## orthorhombic SnS in Pnma, biaxial ε_∥ = -3%, (001) plane
DFT (r2SCAN) results
softest optical mode frequency at q = 0 (negative if unstable): 41.97 1/cm

## In2Ga2AsP3 in R3m
DFT (PBEsol) results
softest optical mode frequency at q = 0 (negative if unstable): 40.30 1/cm

## CdHgTe2 in I-42d
DFT (PBEsol) results
softest optical mode frequency at q = 0 (negative if unstable): 24.36 1/cm
c-axis lattice thermal conductivity at 300 K: 1.686 W m⁻¹ K⁻¹

## B2Al2NP3 in C2
PET-OMAD-S (machine-learned potential) results
softest optical mode frequency at q = 0 (negative if unstable): 208.3 1/cm